Computed values

compound; system; method; remark; lowest segregation energy E_seg,min with respect to the most stable solute site in bulk W (negative if bound) [eV]
Si-decorated Σ5 (310)[001] symmetric tilt grain boundary in bcc W; 1.26 solute atoms per nm²; RPBE; the same calculation in r2SCAN missed its lab check; -1.05